Simulation summary

Calculations on Al2PtCo (P4/mmm, tetragonal) with DFT (PBE) yield a formation energy from the elements of -0.76 eV atom⁻¹.

Calculations on Mn2AuSi (P4/mmm) with DFT (PBE) (remark: doubtful: it includes the strain energy of another functional's geometry) yield a formation energy from the elements of -0.11 eV atom⁻¹.

Calculations on La2ScInO6 (Fm-3m) with r2SCAN meta-GGA yield a formation energy from the elements of -3.12 eV atom⁻¹.

With DFT (PBEsol), we obtain for thortveitite-type In2Ge2O7 (C2/m) a formation energy from the elements of -1.72 eV atom⁻¹.

Calculations on a freestanding sheet of ZrSSe with PET-OMat-S (machine-learned potential) yield a formation energy from the elements of -1.46 eV atom⁻¹.

With DFT (PBE), we obtain for NiPd6Ca3P4 (C2/m, monoclinic) a formation energy from the elements of -0.79 eV atom⁻¹.

Calculations on SnGe3 (P-4m2, tetragonal) with LAK yield a formation energy from the elements of 0.05 eV atom⁻¹.

Calculations on NiTe2 (P63/mmc, hexagonal) with PBE+D3(BJ) yield a formation energy from the elements of -0.14 eV atom⁻¹. In the lab, NiTe2 (P-3m1) shows a formation enthalpy of -21 kcal/mol (298 K).

Calculations on Ge2ZrSiO6 (P4/mmm) with DFT-LDA yield a formation energy from the elements of -2.21 eV atom⁻¹.

Calculations on delafossite AgTaN2 (R-3m) with MACE-MPA-0+D3(BJ) (machine-learned potential) yield a formation energy from the elements of -0.52 eV atom⁻¹.

Calculations on Cu3Pd3Sb2 (Pmm2, orthorhombic) with DFT (PBE) (remark: doubtful: it includes the strain energy of another functional's geometry) yield a formation energy from the elements of -0.16 eV atom⁻¹.

Calculations on InY3N4 (R-3m, rhombohedral) with DFT-LDA (remark: doubtful: it includes the strain energy of another functional's geometry) yield a formation energy from the elements of -1.82 eV atom⁻¹.

Calculations on ilmenite-type NbLiO3 (R-3, rhombohedral) with DFT (PBE) yield a formation energy from the elements of -2.54 eV atom⁻¹. As measured, NbLiO3 (R3c) has a formation enthalpy of -1338 kJ/mol, or -2.774 eV/atom.

With DFT (PBEsol), we obtain for CuGaS2 (P3m1, trigonal) a formation energy from the elements of -0.44 eV atom⁻¹.

With DFT (PBEsol), we obtain for delafossite AlAuO2 (R-3m, rhombohedral) a formation energy from the elements of -1.98 eV atom⁻¹.

With PET-OMat-S (machine-learned potential), we obtain for ReMoS2Se2 (P-6m2, hexagonal) (remark: doubtful: it includes the strain energy of another functional's geometry) a formation energy from the elements of -0.45 eV atom⁻¹.

Calculations on Ti3ZrGe4Si4 (C2, monoclinic) with r2SCAN+rVV10 (remark: doubtful: it includes the strain energy of another functional's geometry) yield a formation energy from the elements of -0.48 eV atom⁻¹.

With DFT-LDA, we obtain for GaAgLa2Sb4 (P-4m2, tetragonal) a formation energy from the elements of -0.67 eV atom⁻¹.

With PET-OMat-S (machine-learned potential), we obtain for NiCo5Fe6 (Cmmm, orthorhombic) a formation energy from the elements of -0.03 eV atom⁻¹.

With DFT (PBE), we obtain for NbW2VS8 (Pmm2, orthorhombic) (remark: doubtful: it includes the strain energy of another functional's geometry) a formation energy from the elements of -0.88 eV atom⁻¹.

With DFT (PBEsol), we obtain for YScO3 (C2/m, monoclinic) a formation energy from the elements of -3.57 eV atom⁻¹.

With r2SCAN meta-GGA, we obtain for SnInNi (F-43m, cubic) a formation energy from the elements of -0.21 eV atom⁻¹.

Calculations on AlGaNSb (P-6m2, hexagonal) with PET-OMAD-S (machine-learned potential) yield a formation energy from the elements of 0.73 eV atom⁻¹.

Calculations on Ta4Zr4SiCN4 (C222, orthorhombic) with MACE-MPA-0 (machine-learned potential) yield a formation energy from the elements of -0.85 eV atom⁻¹.